{"compound": "trigonal Al2 In1 N4 Y1", "space_group": "P3m1, #156", "system": "neutral vacancy on the Y sublattice, 32-atom supercell, +3% in-plane biaxial strain, (0001)-oriented in the ordered crystal's frame", "method": "OFR2", "largest atomic spin magnetic moment [μB]": 0.530}
{"compound": "tetragonal C3 Hf4 N1", "space_group": "P4/mmm, #123", "method": "GGA-PBEsol", "remark": "without LO-TO splitting", "highest-frequency Γ mode without LO–TO splitting [cm^-1]": 617}
{"compound": "monoclinic Ag1 Cu7", "space_group": "P2/m, #10", "method": "r²SCAN", "volume per atom [Å³/atom]": 12}
{"compound": "tetragonal In2 Sc9 Zr1", "space_group": "P4/mmm, #123", "system": "Hf replacing Sc (site 2 of 4), dopant: Hf, 11.1%", "method": "r²SCAN", "cell parameter a [Å]": 4.514, "c-axis length [Å]": 13.72, "doped-site bond distance d_avg, averaged over the 12 nearest neighbours [Å]": 3.165, "relative change in volume per atom [%]": -1.154}